Calculations on Ni substituting for Al at the Σ3 (112)[1-10] symmetric tilt grain boundary in CsCl-type RuAl (substituting for Al 1.4 Å from the boundary plane, one solute atom per 0.87 nm²) with r²SCAN (remark: not checked against measurements; a lower, rearranged form isn't counted; the host has moments that may be an artifact) yield an energy of the segregated solute minus that of the solute on a substitutional site in bulk RuAl of -0.23 eV.